Calculated properties

MgO, Li–N defect pair (Li_Mg–N_O), charge -1, spin 1/2, about C4v symmetry, nucleus: Mg with 5 O at 2.06 to 2.11 Å and 1 N at 2.14 Å, 2.14 Å from the atom with the most spin / PBEsol on HSE06 geometries (remark: the isotropic part lacks core polarization) / ²⁵Mg Fermi contact term a_iso -9.33 MHz / axial component b of the ²⁵Mg hyperfine tensor (A∥ = A_iso + 2b) -2.11 MHz